Calculated properties

compound  space group  case  functional  result
Al$_2$Ti$_5$C$_3$  #166  uniaxial [1$\bar{1}$00] strain of -1%  GGA-PBE  density of electronic states g(E) within roughly 0.2 eV on either side of the Fermi level 0.307 states/eV per atom
ZrNiSi2  Pmn21  -1.5% biaxial strain in the (010) plane, other dimensions held  GGA-PBEsol  density of electronic states g(E) within roughly 0.2 eV on either side of the Fermi level 0.287 states/eV per atom; strain energy E$_s$ 8.261 meV/atom; avg. in-plane stress (+ = tension) -6.368 GPa